SnTi<sub>9</sub>O<sub>20</sub> in C2/m by r2SCAN → energy offset between the first and second valence bands 0.50 eV
Ir<sub>2</sub>RhY<sub>3</sub> in Cmmm, 193Ir nuclear gamma resonance (NGR) spectrum by r2SCAN → Ir Mössbauer isomer shift with respect to iridium metal 1.46 mm/s